Computed values

[HSE06] Fe2Pt2PdNi (010) surface (Cm), 5.7 Å film: work function = 4.68 eV